First-principles data

r²SCAN+rVV10 run on uncovered InAs (110) crystal face, etch step PF3(g) → F (on 1 In) + PF2 (on 1 As) (PF3 breaking its P-F bond), 1.57 nm² surface cell (remark: the saddle may be that of another motion) finished: fluorine–phosphorus separation in the transition state for the bond that breaks = 2.56 Å